At the DFT (r2SCAN) level, Ti8Hg4CN3 in P-3m1 shows a net spin moment of 0.0 μ_B/atom.

According to hybrid DFT (HSE06), Cd4SiSe6 in Cc has a net spin moment of 0.0 μ_B/atom.

At the r2SCANh level, Ti7ZrZn8N16 in P1, triclinic shows a net spin moment of 0.0 μ_B/atom.

At the r2SCANh level, Ir7Bi8SbO32 in P1, triclinic (remark: the magnetic order is undecided) shows a net spin moment of 0.0 μ_B/atom.

At the r2SCAN+rVV10 level, Nb5Ta2 in I4/mmm, tetragonal shows a net spin moment of 0.0 μ_B/atom.

According to r2SCAN+rVV10, BaGa2Te2Se2 in Cccm has a net spin moment of 0.0 μ_B/atom.

At the optB86b-vdW level, GeS in Cmcm, orthorhombic shows a net spin moment of 0.0 μ_B/atom.

At the vdW-DF-cx level, Cd2P2Se6 in R-3 shows a net spin moment of 0.0 μ_B/atom.

According to r2SCANh, Ag16Cd8GeSi7S32 in Cm has a net spin moment of 0.0 μ_B/atom.

According to r2SCAN+rVV10, LiSbSe2 in I4_1/amd, tetragonal has a net spin moment of 0.0 μ_B/atom.

According to DFT (r2SCAN), AlB2-type CaGa2 in P6/mmm has a net spin moment of 0.0 μ_B/atom.

At the HSEsol level, Na16Rb8Sb8Se31S in Cm, monoclinic shows a net spin moment of 0.0 μ_B/atom.

At the rev-vdW-DF2 level, TbSeBr in Pmmn, orthorhombic (remark: 4f moments left out) shows a net spin moment of 0.0 μ_B/atom.

According to r2SCAN+U, α-Mo2HfO8 has a net spin moment of 0.0 μ_B/atom.

According to DFT (r2SCAN), Cu2Ti in Cmcm, orthorhombic has a net spin moment of 0.0 μ_B/atom.

At the r2SCAN+rVV10 level, Mn2CoB2 in P4/mbm shows a net spin moment of 1.4 μ_B/atom.